Al_Zn-N_O in monoclinic InGaZnO4 (IGZO) in P2/m (Ga and Zn ordered in rows, charge +1, spin 1/2, on the O site with 2 Ga and 2 Zn at a mean 2.03 Å, about Cs symmetry, nucleus: O with 2 Ga at 1.89 to 2.17 Å and 2 Zn at 1.96 to 1.99 Å, 2.81 Å from the atom with the most spin, mean of 2 alike) was studied in hybrid DFT (HSE06), where its principal component of A(¹⁷O) with the smallest absolute value equals -5.66 MHz, its intermediate-magnitude principal value of the ¹⁷O hyperfine tensor equals -5.87 MHz, its ¹⁷O A-tensor eigenvalue of largest magnitude equals -21.4 MHz and its A_iso^core(¹⁷O) equals 3.96 MHz.